Simulation summary

Compound & Symmetry & System & Method & Remark & Result \\
\hline
Zr4AgCu & C2/m & (100) surface, 17.1 Å film & r2SCAN & doubtful: it includes the strain energy of another functional's geometry & surface energy per unit area 2.31 J m⁻² \\
monoclinic Rb2TeSe4 & C2/m, monoclinic & substitutional Nb impurity at the Te site (NbTe), 25% Nb & PBEsol & - & computed largest energy gap near the Fermi level 0.278 eV; computed energy of the lowest unoccupied state relative to the highest occupied state 0.278 eV \\
rhombohedral In2TeSe & R3m, rhombohedral & - & PET-OMat-S+D3(BJ) (machine-learned potential) & - & lowest zone-centre optic mode frequency (negative when imaginary) 33.39 cm⁻¹ \\
(100)-oriented monoclinic ScGaO3 surface & C2/m, monoclinic & 19.0 Å film & PBE & - & electron affinity (EA) 3.04 eV \\
hexagonal Mn2IrCoGe2 & P-6m2, hexagonal & substitutional Cu impurity at the Ir site (CuIr), 1 in 6 & r2SCAN & doubtful: it includes the strain energy of another functional's geometry & ΔE_sub 0.70 eV \\
SnSi3 & P2/m & P substituting for Si (next to 2 Si and 2 Sn), 16.7% P & WC & - & computed energy of the lowest unoccupied state relative to the highest occupied state 0.000 eV \\
monoclinic Nb3W3C5 & Cm, monoclinic & substitutional B impurity at the C site (BC) (site 1 of 3), 6.67% B & PBE & - & density of electronic states g(E) within roughly 0.4 eV on either side of the Fermi level 0.416 states/eV per atom \\
monoclinic HZO (HfZrO4) & P21/c, monoclinic & (001)-oriented surface, 8.0 Å film & SevenNet-0 (machine-learned potential) & - & surface energy per unit area 1.29 J m⁻² \\